GGA-PBE run on intermetallic AgZn3(11-20) surface [P-6m2], 7.2-Å-thick slab finished: surface energy = 0.79 J/m²
LDA run on calcium platinum oxide Ca2Pt3O8 [R-3m], neutral vacant O site (3-fold site), supercell size: 26 atoms finished: mean outward shift of the defect site's first shell of neighbours = -0.067 Å, largest shift of a host atom = 0.070 Å
GGA-PBEsol run on intermetallic Au2Cu2InSn3 [P3m1] finished: density of states within about 0.4 eV of the Fermi level = 0.313 states/eV per atom
r²SCAN run on AsB5GaSb5 [Cm] finished: volume = 18.8 Å³ per atom
WC run on intermetallic Au2Cu(0001) surface [P-3m1], 19.9-Å-thick slab (remark: doubtful: it includes the strain energy of another functional's geometry) finished: surface energy = 0.84 J/m²
r²SCAN run on α-GeTe(11-20) surface, 10.6-Å-thick slab finished: electron affinity = 4.21 eV [experiment: GeTe (R3m): electron affinity 4.2 eV (2e+20 carriers per cm³, from Al-Al2O3-GeTe junction, tunnelling)]
Stillinger-Weber (force field) run on SSe2Te2Zn5 [R3m] finished: lowest optical phonon at the zone centre (negative if imaginary) = 42.32 cm⁻¹
LDA run on S3SeTaW [P3m1], neutral S-on-Ta antisite (next to 6 S), supercell size: 36 atoms finished: density of states within about 0.4 eV of the Fermi level = 0.282 states/eV per atom
PBE+D3(BJ) run on ordered In0.5Ga0.5S [R3m], ultrathin sheet, 3-layer slab (remark: doubtful) finished: ionization potential = 6.26 eV
WC run on ordered Ga0.5Al0.5Sb [Cm] finished: theoretical band gap = 0.00 eV
HSEsol run on ordered Ge0.4Si0.6 [Imm2], neutral Ge-on-Si antisite (site 4 of 6), supercell size: 30 atoms finished: theoretical widest gap near the Fermi level = 0.892 eV, theoretical gap between filled and empty levels = 0.892 eV
GGA-PBE run on manganese oxide MnO [R-3m], neutral interstitial Li, supercell size: 28 atoms finished: largest spin moment on one atom = 4.296 μB
GGA-PBEsol run on Be4Zn6Se3STe6 [Pm] (remark: doubtful: it includes the strain energy of another functional's geometry) finished: energy of mixing from Be2Zn3Se2Te3 and Be2Zn3S2Te3 in the Cm structure = 4.842 meV/atom
r²SCAN run on intermetallic RuCo2(001) surface [C2/m], 11.4-Å-thick slab finished: density of states within about 0.2 eV of the Fermi level = 1.017 states/eV per atom, spin polarisation near the Fermi level = -27.03 %, largest spin moment on one atom = 1.988 μB
GGA-PBEsol run on CaF2-type Al2Pt, neutral interstitial O, supercell size: 24 atoms finished: density of states within about 0.4 eV of the Fermi level = 0.357 states/eV per atom
PBE+D3(BJ) run on SSeTa [R3m], ultrathin sheet, 3-layer slab finished: mean distance to the nearest neighbour = 2.511 Å, height between the outermost atoms = 15.30 Å, mean spacing of the layers = 6.035 Å
HSE06@PBE run on ordered W0.5Mo0.5O3 [Pm], ultrathin sheet, 2-layer slab (remark: doubtful) finished: ionization potential = 8.77 eV
PET-OMAD-S+D3(BJ) (machine-learned potential) run on ordered SnS1.4Se0.6 [Cm], ultrathin sheet, 1 monolayer finished: cleavage energy = 0.51 J/m²
r2SCAN+D3(BJ) run on TaSTe [R3m], sheet, 4 layers finished: density of states within about 0.2 eV of the Fermi level = 0.877 states/eV per atom
r²SCAN run on β-Ge3N4 [P63/m], S substituting for N (site 2 of 2), 1 in 16 (remark: doubtful: it includes the strain energy of another functional's geometry) finished: substitution energy = 3.12 eV
GGA-PBEsol run on PbCdSSe [R3m], (11-20) surface, 4.1 Å film finished: electron affinity = 3.34 eV
GGA-PBEsol run on ordered Ta0.25Nb0.75N [P-6m2], neutral vacant Nb site (site 1 of 2), pure-element reservoirs, 32-atom supercell finished: defect formation energy = 4.01 eV
HSEsol run on Mo3S5Se3W [Pm], Bi-on-Se substitution (next to 3 Mo), 1 out of 6 (remark: doubtful) finished: net spin moment of the cell = 0.500 μB, largest spin moment on one atom = 0.097 μB
LDA run on C2O4Pb [P-1] finished: mean electron mass = 1.70 electron masses
GGA-PBE run on yttrium scandium aluminum nitride YSc2Al3N6 [Cm] finished: volume = 11.1 Å³ per atom
GGA-PBEsol run on Mg2Pb [Fm-3m] finished: density of states within about 0.2 eV of the Fermi level = 0.099 states/eV per atom
MACE-MPA-0 (machine-learned potential) run on tungsten manganese arsenide WMnAs [P4/nmm] finished: elastic constant C11 = 147.4 GPa, elastic constant C12 = 113.4 GPa, elastic constant C13 = 111.7 GPa, elastic constant C33 = 346.7 GPa, elastic constant C44 = -93.28 GPa
SCAN run on rock-salt SnTe [Fm-3m], (001) surface, 9.4 Å film finished: theoretical smallest direct gap = 0.160 eV [experiment: bulk SnTe (NaCl type, Fm-3m): band gap 0.3 eV]
GGA-PBE run on MnP-type IrSi(100) surface [Pnma], 5.6-Å-thick slab finished: mean distance to the nearest neighbour = 2.357 Å, distance between the film's outermost nuclei = 4.662 Å, shortest distance between two atoms = 2.352 Å
GGA-PBEsol run on Pt3SSe5, P-on-S substitution in a sheet, 1 out of 4 finished: substitution energy = 0.91 eV
MACE-MPA-0 (machine-learned potential) run on BaSrHfZrO6 [F-43m] finished: energy of formation = -3.44 eV per atom
GGA-PBE run on wurtzite BeSe(11-20) surface [P6_3mc], 11.0-Å-thick slab finished: theoretical band gap = 3.13 eV [experiment: bulk BeSe (adamantine, F-43m): band gap 4.3 eV (300 K)]